LaZn3O4 (Pm-3n, no. 223) | hybrid DFT (HSE06) | lowest q = 0 optical phonon frequency ν_opt (minus sign if imaginary) 62.79 cm^-1
Sr2AgTl (P21/m, no. 11) | PET-OMat-S (machine-learned potential) (remark: doubtful: it relaxed to a cell whose proportions differ from the given one's by over 8%) | lowest q = 0 optical phonon frequency ν_opt (minus sign if imaginary) 35.33 cm^-1
Mn4Co3Pd (P4/mmm) | PET-OMat-S (machine-learned potential) | lowest q = 0 optical phonon frequency ν_opt (minus sign if imaginary) 91.54 cm^-1
CaSnBr4 (C2/m, no. 12) | r2SCAN+rVV10 | lowest q = 0 optical phonon frequency ν_opt (minus sign if imaginary) 32.10 cm^-1
ordered Ba0.25Sr0.75AuSi (C2/m, no. 12) | SevenNet-l3i5 (machine-learned potential) | lowest q = 0 optical phonon frequency ν_opt (minus sign if imaginary) 43.28 cm^-1
Au2HgSiS3Se (Cm) | DFT (r2SCAN) | lowest q = 0 optical phonon frequency ν_opt (minus sign if imaginary) 17.18 cm^-1
GeC (P63/mmc), -3.6% uniaxial strain along [0001] | DFT (LDA) | lowest q = 0 optical phonon frequency ν_opt (minus sign if imaginary) 28.58 cm^-1
Lu2BiO2 (I4/mmm, no. 139) | DFT-PBEsol | lowest q = 0 optical phonon frequency ν_opt (minus sign if imaginary) 52.69 cm^-1
BaCuO2 (Cmmm) | DFT (r2SCAN) | lowest q = 0 optical phonon frequency ν_opt (minus sign if imaginary) 67.64 cm^-1
Cd5MgS5Te (P3m1, no. 156) | DFT-PBEsol | lowest q = 0 optical phonon frequency ν_opt (minus sign if imaginary) 22.71 cm^-1
Y2ScInN (P4/mmm, no. 123) | DFT-PBEsol | lowest q = 0 optical phonon frequency ν_opt (minus sign if imaginary) 113.2 cm^-1
CuAgSc2S3Te (Cm, no. 8) | MACE-MPA-0+D3(BJ) (machine-learned potential) | lowest q = 0 optical phonon frequency ν_opt (minus sign if imaginary) 28.27 cm^-1
SrNi2GaAl (I-4m2) | DFT-PBEsol | lowest q = 0 optical phonon frequency ν_opt (minus sign if imaginary) 132.2 cm^-1
Ti6SiGe5 (C2) | SevenNet-l3i5 (machine-learned potential) | lowest q = 0 optical phonon frequency ν_opt (minus sign if imaginary) 94.45 cm^-1
Sc2In2BN5 (R3m, no. 160) | PET-OMAD-S (machine-learned potential) | lowest q = 0 optical phonon frequency ν_opt (minus sign if imaginary) -549.3 cm^-1
HfPdNiAl (F-43m, no. 216) | hybrid DFT (HSE06) | lowest q = 0 optical phonon frequency ν_opt (minus sign if imaginary) 67.09 cm^-1
GaAsO3 (R3m) | r2SCAN+D3(BJ) | lowest q = 0 optical phonon frequency ν_opt (minus sign if imaginary) 218.0 cm^-1 | average high-frequency dielectric constant 3.843 | orientationally averaged refractive index in the long-wavelength limit 1.960 | birefringence (n_e − n_o) -0.059
K2CdGe (Cmcm) | DFT (LDA) | lowest q = 0 optical phonon frequency ν_opt (minus sign if imaginary) 55.64 cm^-1
TaPtGe (P21/m) | DFT-PBEsol | lowest q = 0 optical phonon frequency ν_opt (minus sign if imaginary) 66.05 cm^-1
Zr2PtNi3In2 (P-4m2, no. 115) | DFT-PBEsol | lowest q = 0 optical phonon frequency ν_opt (minus sign if imaginary) 55.75 cm^-1
BaSb5O8 (P4/m, no. 83) | PET-MAD-S 1.6 (machine-learned potential) | lowest q = 0 optical phonon frequency ν_opt (minus sign if imaginary) -210.5 cm^-1
In2GaP2As (Cm, no. 8) | DFT-PBEsol | lowest q = 0 optical phonon frequency ν_opt (minus sign if imaginary) 57.79 cm^-1
Mn5Fe2Ni7 (P4/mmm) | DFT (r2SCAN) | lowest q = 0 optical phonon frequency ν_opt (minus sign if imaginary) 44.78 cm^-1
Na9PTe3 (Pm-3m, no. 221) | PBEsol+D3(BJ) | lowest q = 0 optical phonon frequency ν_opt (minus sign if imaginary) 57.30 cm^-1